Simulation summary

orthorhombic Pd11V in Cmmm, (010) slab, 5.8-Å-thick slab by HSE06 -> WF 5.00 eV
hexagonal Ga3Ba2Si in P-6m2 by r2SCAN -> mean atomic volume 27.8 Å³/atom
trigonal Al4Ga4TeSe7 in P3m1, neutral Se vacancy defect (Vac_Se) (site 7 of 7), 48-atom supercell, elemental reference states by MACE-MPA-0 (machine-learned potential) (remark: doubtful: it includes the strain energy of another functional's geometry) -> formation enthalpy 2.54 eV
hexagonal Al3Ga2Ba3 in P6_3/mmc, substitutional La on the Ba site (La_Ba) (14-fold site), 1 out of 12 by PET-OMat-S (machine-learned potential) -> substitution energy -0.50 eV